Computed values

Mo-site Cu at the symmetric tilt grain boundary with (112) boundary plane and [1-10] tilt axis in C11b MoSi2, 1 solute atom per 0.82 nm² by r2SCAN meta-GGA (remark: not checked against measurements) -> Rice-Wang change in cleavage work per impurity atom (negative when embrittling), impurity at its minimum-energy site on either cleaved surface -2.11 eV, change in ideal work of separation per area, solute in its most stable free-surface site on either side -0.41 J/m2, free-surface segregation energy ΔE_seg^FS in MoSi2, relative to the solute on a substitutional bulk site, for the most stable site on either fracture surface (negative = segregation favored) -2.76 eV
Si in Fd-3m, #227, decohesion at a (111) layer of arsenic atoms substituting for silicon, As areal density 1.95 nm⁻², i.e. 1 per 4 in-plane primitive cells, uncharged cell, interlayer spacing 2.36 Å at the cut by r2SCAN meta-GGA -> tensile stress across the cleavage plane when rigidly opened by 2.2 Å 2.23 GPa
polar orthorhombic ZrO2 with Ce substituting for 18.8% of the cations, zero pressure, single Zr26Ce6O64 SQS realization, uniform (no nucleation or domain walls) switching through the tetragonal phase by DFT-LDA (remark: not checked against measurements) -> ferroelectric switching barrier 3.7 meV per formula unit, energy difference between the reversed and initial states at fixed dopant positions 0.8 meV per formula unit, half the switched polarization along c 41.1 μC/cm²
strontium-doped TiO2 anatase with interstitial hydrogen (1 Sr in place of Ti and 2 H_int in 16 formula units), energetically preferred among sampled configurations, mechanically free, C2 structure, axes a ≤ b of the anatase parent cell by GGA-PBEsol (remark: not checked against measurements) -> unit cell parameter a 3.763 Å, unit-cell edge length b 3.763 Å, unit cell parameter c 10.082 Å, volume per formula unit 35.68 Å^3, largest absolute difference between a cell angle and 90° 0.3 °